Q: What does DD-PBE0 on HSE06 geometries give for a W-on-Ga substitution in wurtzite gallium nitride [P6$_{3}$mc] (charge +1, spin 1, about C3v symmetry, nucleus: W with 4 N at 1.98 to 2.03 Å, part of the defect and with the most spin) (remark: transition-metal guests' couplings missed their lab check; the orbital term is left out, and may be large; the isotropic part lacks core polarization)?
A: The dipolar hyperfine constant T(¹⁸³W) (A∥ = A$_{iso}$ + 2T) is 5.21 MHz.

Q: What does DD-PBE0 on HSE06 geometries give for a Si-on-Hf substitution complexed with a W-on-Hf substitution in HZO (HfZrO$_{4}$) [Pc] (polar orthorhombic phase, Hf and Zr in alternate (001) planes, charge 0, spin 1, about C1 symmetry, nucleus: W with 7 O at 1.97 to 2.37 Å, part of the defect and with the most spin) (remark: transition-metal guests' couplings missed their lab check; the orbital term is left out, and may be large; the isotropic part lacks core polarization)?
A: The dipolar hyperfine constant T(¹⁸³W) (A∥ = A$_{iso}$ + 2T) is 10.6 MHz.

Task: estimate the DFT-HSE06 result for a C-on-O substitution complexed with a W-on-Hf substitution in monoclinic hafnium oxide [P2$_{1}$/c] (charge -1, spin 1/2, on the O site with 4 Hf at a mean 2.20 Å, about C1 symmetry, nucleus: W with 1 C at 1.85 Å and 6 O at 2.00 to 2.71 Å, part of the defect and with the most spin) (remark: transition-metal guests' couplings missed their lab check; the orbital term is left out, and may be large; the isotropic part lacks core polarization; in a test radical the isotropic part was over 25% off the all-electron value).
Answer: dipolar hyperfine constant T(¹⁸³W) (A∥ = A$_{iso}$ + 2T) -34.0 MHz

Q: What does PBEsol on HSE06 geometries give for a W-on-In substitution complexed with antisite Zn on the Ga sublattice in monoclinic IGZO (InGaZnO$_{4}$) [P2/m] (Ga and Zn ordered in rows, charge 0, spin 1, on the In site with 6 O at a mean 2.19 Å, about Cs symmetry, nucleus: W with 6 O at 2.02 to 2.14 Å, part of the defect and with the most spin) (remark: transition-metal guests' couplings missed their lab check; sensitive to the k-mesh; rough, as it's sensitive to the k-mesh; the orbital term is left out, and may be large; the isotropic part lacks core polarization)?
A: The dipolar hyperfine constant T(¹⁸³W) (A∥ = A$_{iso}$ + 2T) is 14.9 MHz.